Computed values

Ba2HgAuAs2 (P-6m2) by vdW-DF-C09 (remark: doubtful: it relaxed to a cell whose proportions differ from the given one's by over 8%) → mean density of states in a window of roughly ±0.2 eV centred on EF 0.399 states/eV per atom
Hf2CoN (Cmcm), -2.4% uniaxial strain parallel to [010] by r2SCAN+rVV10 → mean density of states in a window of roughly ±0.2 eV centred on EF 0.611 states/eV per atom, strain energy Es 6.425 meV per atom, stress along the uniaxial loading direction (positive for tension) -6.335 GPa
LuNi2Si2 (I4/mmm), -2% uniaxial strain parallel to [100] by LDA → mean density of states in a window of roughly ±0.2 eV centred on EF 0.627 states/eV per atom
Li3Tl (Fm-3m), under biaxial strain of +0.5% in the (111) plane by SCAN → mean density of states in a window of roughly ±0.2 eV centred on EF 0.363 states/eV per atom, average band velocity magnitude at EF 9.014 10⁵ m/s, strain energy Es 0.130 meV per atom, avg. in-plane stress (+ = tension) 0.332 GPa